Simulation summary

a SrTiO₃/LaAlO₃ superlattice (perovskite structure, (001) orientation) (repeating sequence of 2 then 2 cation planes, unstressed cell) was studied in r2SCAN+rVV10 (remark: not checked against measurements), where its relative energy ΔE referenced to 0.5 perovskite SrTiO₃ and 0.5 perovskite LaAlO₃ equals 43.3 meV per formula unit.